Calculated properties

Calculations on an Ag monomer on W(110) with DFT (PBEsol) (remark: the same calculation in r2SCAN+rVV10 missed its lab check on metal adatoms) yield an adsorption energy from the free atom (negative if bound) of -3.121 eV.
Calculations on a single Ru adatom on the Ru_0.75Pb_0.25 surface alloy on Ru(0001) (alloyed in the top layer only) with RPBE (remark: the same calculation in r2SCAN+rVV10 missed its lab check on metal adatoms; the adatom is metastable, as it's lower once it enters or rearranges the surface; the added element's arrangement is assumed) yield an adsorption energy from the free atom (negative if bound) of -4.598 eV.
Calculations on one Mo atom adsorbed on the Cu(111) slab with an applied equibiaxial tensile strain of 1.5% with RPBE (remark: the same calculation in r2SCAN+rVV10 missed its lab check on metal adatoms) yield an adsorption energy from the free atom (negative if bound) of -2.004 eV.
With r2SCAN+rVV10, we obtain for a Cu monomer on Rh(100) (remark: this method missed its lab check on metal adatoms; the program warned about an electronic state) an adsorption energy from the free atom (negative if bound) of -3.979 eV.
With r2SCAN+rVV10, we obtain for one Ir atom adsorbed on Si(111) with each topmost Si atom capped by a single H (remark: this method missed its lab check on metal adatoms; it lies within the top layers, so is no ordinary adatom; may depend on the cell and k-mesh) an adsorption energy from the free atom (negative if bound) of -5.586 eV.
Calculations on one Ir atom adsorbed on the Co(0001) slab with an applied equibiaxial tensile strain of 1.5% with RPBE (remark: the same calculation in r2SCAN+rVV10 missed its lab check on metal adatoms) yield an adsorption energy from the free atom (negative if bound) of -5.037 eV.
With r2SCAN+rVV10, we obtain for an Ir monomer on Mo(211) (remark: this method missed its lab check on metal adatoms; the program warned about an electronic state; the slab's magnetism may be an artefact) an adsorption energy from the free atom (negative if bound) of -7.609 eV.